Calculated properties

Formula, System, Theory, Mean Ru-H bond length between added atoms and the substrate [Å]
"H-covered hcp Ru(0001), coverage of one H atom per surface cell", lateral cell area of 101 Å², r2SCAN, 1.90
CsCl-structured RuSi(110) with 1 H adatom/cell, lateral cell area of 96 Å², r2SCAN, 1.62